Calculated properties

- TiRhAg2 (I4/mmm, No. 139): rev-vdW-DF2 volume 15.9 Å3/atom
- TiAu2 (I4/mmm, No. 139): hybrid DFT (HSE06) magnetic moment per atom 0.24 Bohr magnetons per atom
- HfTiSi (I4/mmm): PBEsol+DMFT maximum dynamically screened moment of a d shell in the paramagnetic state 0.284 μB, largest instantaneous d-shell magnetic moment 1.654 μB, quasiparticle mass enhancement 1.223
- Ca2Pt3Si (R-3m): SG4 volume 17.6 Å3/atom
- WGeSi (C2/c): mBEEF average DOS within approximately ±0.2 eV of the Fermi level 0.373 states/eV per atom
- In7P3Bi2Sb2 (R3m): DFT (r2SCAN) computed band gap 0.00 eV
- CdIn2S4 (I-42m, No. 121), +4.5% shear strain between [001] and [100]: DFT (PBEsol) (remark: doubtful) average electronic part of the relative permittivity 6.369, directionally averaged long-wavelength refractive index 2.524 [experiment: unstrained CdIn2S4 (Fd-3m): electronic permittivity 6.5, refractive index 2.55]
- CoSe (P63/mmc, No. 194): DFT (r2SCAN) average DOS within approximately ±0.2 eV of the Fermi level 0.729 states/eV per atom, direction-averaged ωp 4.628 eV, intraband plasma frequency ωp (E ∥ ab) 3.780 eV, Drude plasma energy ħω_p along the c axis 5.973 eV, direction-averaged ρλ 9.763 10⁻¹⁶ Ω m², basal-plane resistivity scaling figure of merit (ρ0λ) 14.03 10⁻¹⁶ Ω m²
- Zr4AgCu (Cmmm, No. 65): DFT (PBEsol) incompressibility 116 GPa
- FeGe2 (I4/mcm, No. 140), -2.4% uniaxial strain along [001], other dimensions held: PET-OMat-S (machine-learned potential) (remark: without LO-TO splitting) highest phonon wavenumber at q = 0 (without LO–TO splitting) 314 1/cm
- YMgAl (P-62m, No. 189): rev-vdW-DF2 average DOS within approximately ±0.2 eV of the Fermi level 0.601 states/eV per atom
- Sc2TaPt3 (Immm): DFT (r2SCAN) average DOS within approximately ±0.2 eV of the Fermi level 0.456 states/eV per atom
- CaCsSCl (R3m, No. 160), on the lattice of CaTlSCl: optPBE-vdW computed lowest direct bandgap 3.242 eV
- Lu2In2GaN5 (R-3m, No. 166): SevenNet-l3i5 (machine-learned potential) formation energy per atom -0.67 eV per atom
- LiCa2AgBr6 (R3), +1.5% uniaxial strain along [1-100]: hybrid DFT (HSE06) c lattice constant 19.60 Å, ρ 3.799 g/cm3, average nearest-neighbour interatomic distance 2.789 Å, shortest Br–neighbor distance in the first coordination shell 2.696 Å, distance from Br to its farthest first-shell neighbor 3.087 Å, average strain perpendicular to the loading direction -0.538 %
- BaZnO2 (Cmcm), +1% biaxial strain in the (010) plane: hybrid DFT (HSE06) computed band gap 3.83 eV
- Nb4CN (I-4m2, No. 119): DFT (PBEsol) (remark: doubtful) ρph(300 K) in the ab plane 77.57 μΩ cm, phonon resistivity ρph parallel to c at room temperature 198.7 μΩ cm, electron-phonon coupling constant λ 0.991, mean free path of electrons at room temperature 1.345 nm
- Cu2MnSiSe4 (I-42m), +1.6% biaxial strain in the (001) plane: DFT (r2SCAN) maximum site-projected spin moment 4.451 μB, ΔE vs. the undeformed cell 2.728 meV per atom, mean in-plane stress (negative in compression) 1.254 GPa
- Mn2Co3Al (Cmmm), +0.75% biaxial strain in the (100) plane: MACE-MPA-0 (machine-learned potential) frequency of the lowest Γ-point optical mode (negative values denote imaginary frequencies) 129.9 1/cm
- TaNbMo2 (C2/m): DFT (PBEsol) frequency of the lowest Γ-point optical mode (negative values denote imaginary frequencies) 150.7 1/cm, electron-phonon coupling constant λ 0.304, mean free path of electrons at room temperature 14.02 nm
- MgCd5S4TeSe (Cm, No. 8): hybrid DFT (HSE06) mean separation ⟨d⟩ between tellurium and its 4 closest neighbors 2.773 Å, mean separation ⟨d⟩ between selenium and its 4 closest neighbors 2.650 Å
- AlB2-type VB2 (P6/mmm, No. 191), +4.5% shear strain between [0001] and [1-100]: HLE17 average DOS within approximately ±0.2 eV of the Fermi level 0.428 states/eV per atom, mean magnitude of the group velocity on the Fermi surface 4.307 10⁵ m/s
- YNiIn (P-62m): AM05 computed band gap 0.00 eV
- BaRuIrGe2 (I-4m2, No. 119): PBEsol+DMFT maximum dynamically screened moment of a d shell in the paramagnetic state 0.069 μB, largest instantaneous d-shell magnetic moment 1.437 μB, quasiparticle mass enhancement 1.078